Calculated properties

PBE+U predicts that trigonal FeCuMgF6 [P321] has a volume of 12 Å³/atom.

GGA-PBE predicts that tetragonal ZrTaC2 [P4/mmm] has a bulk modulus of 272 GPa.